First-principles data

With RPBE//rev-vdW-DF2, we obtain for the elementary step Rh(acac)3* → Rh(CH3C(O)CHC(CH2)O)(acac)2* + H* on Rh(111) with 3.2 C2H5 nm⁻² preadsorbed (1.57 nm² cell, acac: acetylacetonate) a ΔE_TS relative to the clean surface (gas-phase reference for both) of 2.18 eV. With optB88-vdW//rev-vdW-DF2, we obtain for the surface reaction MoO2F2_ads → MoOF2_ads + O_ads on Mo(110) with 7.1 × 10¹⁴ cm⁻² of preadsorbed CH3 (slab area 1.12 × 10⁻¹⁴ cm² per cell) (remark: the same calculation in rev-vdW-DF2 missed its lab check on clean surfaces' barriers; the clean surface was searched harder than the layer) a ΔE_TS relative to the clean surface (gas-phase reference for both) of 1.67 eV. With optB88-vdW//rev-vdW-DF2, we obtain for the reaction Ru(CH2CHCHCH2)(PhEt)* + O* → Ru(CH2CHCHCH)(PhEt)* + OH* on Ru(0001) precovered with 7.5 O per nm² (1.59 nm² cell, PhEt: ethylbenzene) (remark: the same calculation in rev-vdW-DF2 missed its lab check on clean surfaces' barriers; the barrier may be far too high, as the path may not begin at the reactant's lowest pose; the clean surface's cell may differ in width) a ΔE_TS relative to the clean surface (gas-phase reference for both) of 1.72 eV. Calculations on the reaction SiH3N(CH3)2* → SiH2N(CH3)2* + H* on Si-terminated CoSi2(111) precovered with 3.4 (EtCp) per nm² (slab area 1.49 × 10⁻¹⁴ cm² per cell) with optB88-vdW//rev-vdW-DF2 (remark: the same calculation in rev-vdW-DF2 missed its lab check on clean surfaces' barriers; the layer has a lower arrangement that the search missed; the barrier may be too high, as the path starts above the reactants' lowest state; the clean surface was searched harder than the layer; it binds differently on the clean surface; the clean surface's cell may differ in width; the clean surface's value is doubtful) yield a ΔE_TS relative to the clean surface (gas-phase reference for both) of 1.84 eV.